Simulation summary

HSE06 hybrid DFT run on intermetallic HfPtCuZn in F-43m, #216, constrained to the TaPtCuZn lattice finished: density of states within about 0.2 eV of the Fermi level = 0.446 states/eV per atom, mean Fermi velocity = 5.728 10⁵ m/s
vdW-DF-cx run on intermetallic La4IrZn3 in P4/mmm, #123 finished: density of states within about 0.2 eV of the Fermi level = 0.833 states/eV per atom